First-principles data

TASK gives C-on-O substitutional defect near the amorphous HfO2/amorphous InGaZn4O7 heterointerface (0.2 Å from interface 1 on the amorphous HfO2 side) (remark: one site in one model; shallow levels aren't counted; includes a wider rearrangement of the stack; its depth differs with its charge) an energetically favored charge state with the Fermi level at the top of the valence band of amorphous InGaZn4O7 of 6 e and a stable charge state with the Fermi level at the conduction band minimum of a-InGaZn4O7 of 0.00 e.
hybrid DFT (HSE06) predicts that Zn-on-Al substitutional defect near the amorphous Al2O3/amorphous InGaZn4O7 heterointerface (0.9 Å deep in the a-Al2O3 layer measured from interface 2, bonded to 5 O) (remark: one site in one model; shallow levels aren't counted) has an energetically favored charge state with the Fermi level at the top of the valence band of amorphous InGaZn4O7 of 1 e and a stable charge state with the Fermi level at the conduction band minimum of a-InGaZn4O7 of -1 e.